First-principles data

crystal & space group & case & measured & theory & work function [eV] \\
\hline
cobalt nickel silicide CoNiSi$_2$ & P2$_1$, #4 & (001) surface, 8.9 Å film & - & optB86b-vdW & 4.86 \\
body-centered cubic Ta & - & (111) surface, 4.7 Å film & work function = 4 eV (bcc, single crystal, (111) face, thermionic emission) & DFT-PBE & 3.71 \\